First-principles data

Bis(cyclopentadienyl)cobalt adsorbed on clean Ru(0001) (at a gas pressure of 10 Pa, in a 1.01 nm² simulation cell) was studied in transition-state theory on r²SCAN+rVV10, where its log10(equilibrium coverage) of the molecularly adsorbed species at 250 °C, as a fraction of sites and with reactions neglected equals 0.0.
Within transition-state theory on r²SCAN+rVV10, HfCl4 adsorbed on a full inhibitor layer of dichlorodimethylsilane (bound by SiMe2Cl2 + H* → SiC2H6Cl* + HCl; 2.8 per nm²), less one molecule per cell, on a-SiO₂ with a surface OH coverage of 4.1 per nm² (at a gas pressure of 10 Pa, in a 1.45 nm² simulation cell) (remark: not checked against measurements; one patch of a glass that a learned potential made; the slab has a lower form; with estimated vibrations) is found to have a log10(equilibrium coverage) of the molecularly adsorbed species at 250 °C, as a fraction of sites and with reactions neglected of -4.8.
Within transition-state theory on HSE06-D3(BJ)//r²SCAN+rVV10, tetrakis(dimethylamido)molybdenum adsorbed on a full inhibitor layer of acetic acid (bound by AcOH + NH2* → C2H3O2* + NH3; 4.3 per nm²) on a-Si₃N₄ with 4.3 NH₂/nm² and 4.3 NH/nm² (at a gas pressure of 10 Pa, in a 1.16 nm² simulation cell) (remark: not checked against measurements; one patch of a glass that a learned potential made; the slab has a lower form; with estimated vibrations) is found to have a log10(equilibrium coverage) of the molecularly adsorbed species at 250 °C, as a fraction of sites and with reactions neglected of -8.5.
Within transition-state theory on r²SCAN+rVV10, tricarbonyl(trimethylenemethane)ruthenium adsorbed on a full inhibitor layer of 3-hexyne (bound by hexyne + H* → C6H11*; 2.5 per nm²) on a-HfO₂ with a surface OH coverage of 6.7 per nm² (at a gas pressure of 10 Pa, in a 1.19 nm² simulation cell) (remark: not checked against measurements; one patch of a glass that a learned potential made; with estimated vibrations) is found to have a log10(equilibrium coverage) of the molecularly adsorbed species at 250 °C, as a fraction of sites and with reactions neglected of -8.5.